DFT results

Task: estimate the r2SCAN+rVV10 result for La3Ba2Te6 (C2/m).
Answer: volume per atom 40.7 Å^3/atom

Task: estimate the r2SCAN+rVV10 shifted to the HSE06 gap result for BiBa2SbS5 (Cmc2_1).
Answer: refractive index n_a at 589 nm 3.96, real part of the refractive index for E ∥ b at 589 nm 3.77 and real part of the refractive index for E ∥ c at 589 nm 3.55